| crystal | space group | system | functional | calculated bandgap energy [eV] | experiment |
|---|---|---|---|---|---|
| Ga2AlInP4 | P2221 | 2 + 2 superlattice | HSE06@PBE | 2.1 | - |
| SnS2 | - | isolated sheet, 2L, parallel orientation, S eclipsing S | DFT-LDA | 1.4 | - |
| α-SnTe | - | - | r²SCAN | 0.4 | SnTe (Fm-3m): band gap 0.3 eV (0 K) |
| ordered YTa0.5Nb0.5O4 | P-1, no. 2 | 2:2 superlattice | HSE06@PBE | 5.6 | - |
| CdHgZn2Te4 | P3m1 | 1 + 1 superlattice | MS2 | 0.6 | - |
| CoI2 | - | isolated sheet, 180°-twisted bilayer, I-on-I stacking | HSE | 0.0 | - |
| ordered TaAs0.25P0.75 | Cm, no. 8 | - | GGA-PBEsol | 0.0 | - |
| ordered TiZrSi0.5Ge0.5 | Amm2, no. 38 | 1:1 superlattice | LDA (VWN) | 0.0 | - |